Calculated properties

Within LAK on r²SCAN geometries, an O atom (bonded to 1 In and 2 Ga; to 2 In and 2 Ga without the defect; 3.03 Å from the defect) at an O vacancy holding one H (charge +1; as H on metal; the missing O was bonded to 1 In, 1 Ga and 2 Zn; nearest metals Zn at 1.7 Å, Zn at 1.8 Å, Ga at 2.1 Å, In at 3.0 Å and Zn at 3.2 Å) in InGaZnO$_4$ (amorphous, quench rate = 3 K/ps) (remark: such values missed their lab check; a learned potential made the glass; includes a lasting rearrangement of the glass) is found to have a ¹⁷O quadrupole coupling constant (C_Q) of -5.16 MHz.